Calculated properties

We ran HSE06 ΔSCF on r²SCAN+rVV10 geometries on a surface O atom (bonded to H and 2 Zr; donating an H bond to O; 1.0 Å below the surface's top heavy atom; one of 3 alike) of hydroxylated monoclinic ZrO2(-111), with 2.3 terminal OH, 2.3 bridging OH and 2.3 H2O per nm² (remark: its lab check passed, but had no case like this) and found that its vacuum-referenced O 1s core-level binding energy calibrated against one experimental peak is 536.12 eV and its XPS chemical shift of O 1s from the substrate component is 1.62 eV.
We ran HSE06 (partly with r²SCAN force constants) + T-matrix and Boltzmann transport on Mo on the C site (MoC) in 4H-silicon carbide (4H polytype, C(h) site, neutral, Mo relaxed off-site into an interstitial-vacancy-like configuration, directionally averaged) (remark: the same calculation in r2SCAN missed its lab check; rough, as it's largely extrapolated to long waves; from a small supercell, whose images affect the defect strongly) and found that its κ_lat(300 K) at a defect concentration of 1×10²¹ cm⁻³ is 52.4 W/mK.